DFT results

F adsorbed on clean Al(110), coverage 26.7 nm⁻², cell area 0.90 nm² / r²SCAN+rVV10 (remark: a rebuilt layer, which a real surface needn't reach; from a provisional projection) / initial-state average ICOHP of the back bonds to Al left unbroken, for surface Al that gains 1 added F neighbors: -1.65 eV / mean ICOHP of the intact Al–Al back bonds after modification, for surface Al bonded to 1 added F: -2.22 eV